r²SCAN gives Ti3CrC2As2 (space group P3m1) a total magnetic moment per atom of 0.00 μ_B/atom.
r²SCAN gives Nb6VAl (space group Pm-3) a total magnetic moment per atom of 0.15 μ_B/atom.
r²SCAN+rVV10 predicts that monoclinic Cs<sub>3</sub>CrS<sub>4</sub> (space group Cm) has a total magnetic moment per atom of 0.00 μ_B/atom.
r²SCAN gives orthorhombic Zr<sub>6</sub>MnIr<sub>5</sub> (space group Cmmm) a total magnetic moment per atom of 0.00 μ_B/atom.